First-principles data

[r2SCAN+rVV10] Li5BiI2 in P63/mmc: magnetic moment = 0.00 μB/atom
[DFT-r2SCAN] NaZnSn2 in C2221: magnetic moment = 0.00 μB/atom
[r2SCAN+U] MoPrO3 in Pnma (remark: 4f moments left out): largest atomic moment = 1.68 μB, magnetisation = 0.00 T, lead of parallel spins over the best other order = -79 meV per magnetic atom
[DFT-r2SCAN] Th2LaO4N in Cm: volume = 17.1 Å³/atom